Computed values

Crystal & Space group & Case & Method & Result \\
\hline
Mg$_2$Ru$_2$P & C2/m & neutral interstitial O atom, calculated in a cell of 30 atoms & SG4 & density of electronic states g(E) within roughly 0.4 eV on either side of the Fermi level 0.422 states/eV per atom \\
BaPtSn$_3$ & I4mm & neutral Pt antisite on the Sn site (9-fold site), calculated in a cell of 25 atoms & TM & density of electronic states g(E) within roughly 0.4 eV on either side of the Fermi level 0.390 states/eV per atom \\
Zr$_3$C$_2$Sn MAX phase & - & - & SG4 & density of electronic states g(E) within roughly 0.4 eV on either side of the Fermi level 0.273 states/eV per atom \\
LuB12 & Fm-3m & - & DFT (PBEsol) & density of electronic states g(E) within roughly 0.4 eV on either side of the Fermi level 0.074 states/eV per atom \\
SrY4Se5 & R-3m & Lu substituting for Y (site 2 of 2), 25% Lu & HSE12 & density of electronic states g(E) within roughly 0.4 eV on either side of the Fermi level 0.321 states/eV per atom \\
Ca3Pd2Ag7 & R-3m & - & DFT (r2SCAN) & density of electronic states g(E) within roughly 0.4 eV on either side of the Fermi level 0.401 states/eV per atom \\
Ir8Ag5Rh & Amm2 & - & DFT (PBEsol) & density of electronic states g(E) within roughly 0.4 eV on either side of the Fermi level 0.897 states/eV per atom; excess enthalpy over a mechanical mixture of I4/mmm Ir$_4$Rh$_3$ and I4/mmm Ir$_4$Ag$_3$ 63.82 meV/atom \\
Mg2Sc3Zr & P4/mmm & - & DFT (r2SCAN) & density of electronic states g(E) within roughly 0.4 eV on either side of the Fermi level 1.005 states/eV per atom; arithmetic mean of the Voigt and Reuss shear moduli 35.06 GPa; Hill-averaged Young's modulus 87.14 GPa; elastic stiffness c11 113.1 GPa; elastic stiffness c12 11.72 GPa; elastic stiffness c13 46.85 GPa \\
BaIr$_2$BAs & I4mm & P atom occupying an As lattice site, site fraction 1/5 & r²SCAN+SOC & density of electronic states g(E) within roughly 0.4 eV on either side of the Fermi level 0.312 states/eV per atom \\
CdI2-type TiTe$_2$ & - & Cl atom occupying a Te lattice site, site fraction 1/18 & HSE06+D3(BJ) & density of electronic states g(E) within roughly 0.4 eV on either side of the Fermi level 0.302 states/eV per atom \\
WPt$_6$Ag & P4/mmm & neutral vacancy on the W sublattice, calculated in a cell of 32 atoms & optB88-vdW & density of electronic states g(E) within roughly 0.4 eV on either side of the Fermi level 0.827 states/eV per atom \\
MnCo$_2$Sn & P4/mmm & neutral Sn antisite on the Mn site, calculated in a cell of 32 atoms & DFT (PBEsol) & density of electronic states g(E) within roughly 0.4 eV on either side of the Fermi level 0.511 states/eV per atom; spin polarisation of the electronic states near the Fermi level 23.41 %; total spin moment per cell 36.98 μ_B; maximum local spin moment 3.199 μ_B \\
MgCdTe$_2$ & C2/m & neutral Cd antisite on the Te site (next to 4 Cd and 2 Mg), calculated in a cell of 48 atoms & OFR2 & density of electronic states g(E) within roughly 0.4 eV on either side of the Fermi level 0.109 states/eV per atom \\
Ni$_3$N & P6$_3$22 & - & DFT (PBEsol) & density of electronic states g(E) within roughly 0.4 eV on either side of the Fermi level 0.700 states/eV per atom \\
Ta7Nb & I4/mmm & Zr substituting for Ta (site 1 of 3), 14.3% Zr & DFT (r2SCAN) & density of electronic states g(E) within roughly 0.4 eV on either side of the Fermi level 1.351 states/eV per atom \\
CrGeO$_4$ & I4$_1$md & - & DFT (PBEsol) & density of electronic states g(E) within roughly 0.4 eV on either side of the Fermi level 0.212 states/eV per atom; spin polarisation of the electronic states near the Fermi level 99.66 %; arithmetic mean of the Voigt and Reuss shear moduli 129.4 GPa; Hill-averaged Young's modulus 330.7 GPa; elastic stiffness c11 500.6 GPa; elastic stiffness c12 33.21 GPa \\